Computed values

DFT (PBEsol) gives Cu at the Σ11 (113)[1-10] symmetric tilt grain boundary in fcc Al (1.08 solute atoms per nm²) (remark: the same calculation in r2SCAN missed its lab check) a minimum segregation energy over all sites, relative to the most stable bulk Al site (negative if bound) of -0.06 eV.